Calculations on Pb3Ge5 [R3m, rhombohedral] with MACE-MPA-0 (machine-learned potential) yield an elastic constant C44 of 1.07 GPa and a Poisson's ratio (Hill average) of 0.422. Calculations on Ge [P4_32_12, tetragonal] (biaxially strained by +1.5% in the (100) plane) with revPBE0 yield a calculated band gap of 1.48 eV.